## low-density amorphous InGaZnO4 (4.75 g/cm³), In atom (bonded to 5 O at 2.04 to 2.23 Å), defect-free, quenched sample 6
r²SCAN with semicore states results
remark: such values missed their lab check, which had only other elements; a learned potential made the glass
quadrupole coupling C_Q of ¹¹⁵In: -157 MHz